First-principles data

| formula | symmetry | method | result | measured |
|---|---|---|---|---|
| Fe1 Pd2 Ti1 | P4/mmm | r2SCAN | bare conduction-electron plasma energy Ep 4.06 eV; smallest principal value of unscreened ħω_p 3.94 eV; energy of the lowest-lying plasmon 10.33 eV; solar energy absorption of an opaque layer 40 %; visible light transmission (VLT) through a 10 nm film 12 %; hyperbolic window width 0.00 eV | - |
| Ag1 Au4 Ga3 Sr2 | P-4m2 | r2SCAN | Im ε_inter at ħω = 3 eV 5.1; Im ε_inter at ħω = 5 eV 5.6 | - |
| Au1 Rh2 Y3 Zn3 | P-62m | r2SCAN | Re(ε) at 633 nm -3.1; optical dielectric constant (imaginary part, 633 nm) 17 | - |
| Bi1 In3 Pt4 Sr2 | P-4m2 | r2SCAN | theoretical bandgap 0.00 eV | - |
| Al1 Cu2 Pt1 | F-43m | r2SCAN | N(EF) including spin-orbit coupling 0.31 per eV per atom; cohesive energy Ec including the spin-orbit interaction 4.61 eV atom⁻¹ | - |
| Fr2In4O7 | P-31m | r2SCAN | effective hole mass parallel to the ab plane 3.9 m_e; hole effective mass along the c axis 0.76 m_e | - |
| As1 N2 Pa2 | P-3m1 | r2SCAN | average Bader volume per Pa atom 18.3 Å^3; average Bader volume per As atom 26.5 Å^3; average Bader volume per N atom 13.1 Å^3 | - |
| Ca3 Li1 O6 Ru1 | R-3c | r2SCAN | dE_g/dP -11.3 meV/GPa; theoretical derivative of the band gap with respect to ln V 1.29 eV; theoretical change in the smallest direct energy gap per unit volumetric strain 1.29 eV; logarithmic volume derivative of the magnetic moment 0.15; bulk modulus 114 GPa | - |
| Al3 Mg3 Ni1 Si2 | P-62m | r2SCAN | mean imaginary part of the interband dielectric function from 800 to 2500 nm 20 | - |
| Ba3Sr4Ca | Immm | r2SCAN | average QTAIM charge of Ba 0.40 e; average QTAIM charge of Sr -0.16 e; average QTAIM charge of Ca -0.57 e | - |
| Cr2 Pd9 Sn1 | P4/mmm | r2SCAN | dNN(Cr–Pd) 2.73 angstrom; distance between nearest palladium atoms 2.75 angstrom; dNN(Pd–Sn) 2.79 angstrom | - |
| As3 La6 P1 S2 | C2/m | r2SCAN+rVV10 | main component Vzz of the EFG tensor at P 0.46 ×10²¹ V/m²; EFG asymmetry (P) 0.82; main component Vzz of the EFG tensor at S -0.63 ×10²¹ V/m²; EFG asymmetry (S) 0.55; magnitude of the S quadrupole coupling constant 1.06 MHz; highest-frequency S NQR line 0.557 MHz | - |
| Mg1 O12 Pu3 Rb2 | P-1 | r2SCAN+U | formation energy relative to the convex hull 69 meV atom⁻¹; ρ_calc 6.04 g/cm³ | - |
| Ir1 O5 Sr1 Zn1 | C2/c | r2SCAN | me* (2° from [001]) 0.78 m_e; me* at 2° from the (100) plane normal 4.9 m_e; electron effective mass along b 5.2 m_e | - |
| Ga1 Sc1 Se5 Sr2 | Cmc21 | r2SCAN+rVV10 | magnitude of the Ga quadrupole coupling constant 18.7 MHz; highest-frequency Ga NQR line 10.2 MHz | - |
| Ag2 Hg1 S3 Sn1 Te1 | Cm | GW (G₀W₀@HSE06) | theoretical minimum direct energy gap 0.92 eV; quasiparticle renormalization factor Z at the VBM 0.76; CBM quasiparticle weight Z 0.79; theoretical electronic band gap Eg with SOC included 0.94 eV; theoretical SOC-corrected minimum direct gap 0.94 eV | - |
| Sr5Si3F | I4/mcm | r2SCAN | stiffness matrix element C11 77.0 GPa; stiffness matrix element C12 15.6 GPa; stiffness matrix element C13 25.7 GPa; stiffness matrix element C33 61.7 GPa; stiffness matrix element C44 29.7 GPa; stiffness matrix element C66 27.1 GPa | - |
| Na3 O6 Tl1 Y2 | C2/m | r2SCAN | theoretical minimum direct energy gap 2.62 eV; theoretical electronic band gap Eg with SOC included 2.50 eV | - |
| Ba1 Ge3 Pd5 | Cmcm | r2SCAN | electronic density of states at the Fermi level N(EF) 0.40 per eV per atom | - |
| Ge1 Pd3 Se1 | Pmc21 | r2SCAN | ρ × λ (worst axis) 37.3 ×10⁻¹⁶ Ω m² | - |
| Co2 Ga1 Mg1 | P4/mmm | r2SCAN | magnitude of the Co quadrupole coupling constant 15.5 MHz; highest-frequency Co NQR line 3.07 MHz; main component Vzz of the EFG tensor at Ga 1.62 ×10²¹ V/m²; EFG asymmetry (Ga) 0.82; magnitude of the Ga quadrupole coupling constant 6.69 MHz; highest-frequency Ga NQR line 3.70 MHz | - |
| defect chalcopyrite CdAl2Se4 | I-4 | r2SCAN+rVV10 | modulus of rigidity (G) 21.4 GPa; tensile modulus 54.7 GPa; Poisson's ratio 0.28; ρ_calc 4.48 g/cm³; bulk modulus 40.9 GPa; universal anisotropy index A^U 1.2 | density = 4.54 g/cm³ (tetragonal, chalcopyrite type, calculated from X-ray cell), bulk modulus = 52.1 GPa (tetragonal, chalcopyrite type, Birch-Murnaghan fit) |
| As1 Mg1 Mn1 O5 | P212121 | r2SCAN+U | net magnetization 0.46 T | - |
| Ca1 Ge2 O7 V1 | C2 | r2SCAN+U | modulus of rigidity (G) 56.3 GPa; tensile modulus 149 GPa; Poisson's ratio 0.32; ρ_calc 4.33 g/cm³; bulk modulus 133 GPa; universal anisotropy index A^U 0.82 | - |